First-principles data

According to ωB97X-D3(BJ), gaseous WCl4(OiPr)2⁻ (doublet, anion of: tetrachlorodiisopropoxotungsten) has a Hirshfeld charge on the W atom of 0.55 e, a least positive Hirshfeld charge on one Cl atom of -0.30 e, a most positive Hirshfeld charge on one Cl atom of -0.29 e, a Hirshfeld charge on each isopropoxo ligand of -0.18 e, a Hirshfeld spin population on the W atom of 0.79 and a lowest Hirshfeld spin population on one Cl atom of 0.05.